## half-Heusler YPdSb
HSE06 results
calculated minimum direct band gap: 1.31 eV
calculated band gap in the presence of spin-orbit coupling: 0.33 eV

## CuCl2 (Cmc21)
HSE06+D3 results
calculated minimum direct band gap: 2.59 eV
density ρ: 3.66 g cm⁻³
E_hull (compound itself excluded from the hull): 64 meV/atom
experiment: CuCl2 (tolbachite, C2/m): density 3.4 g/cm³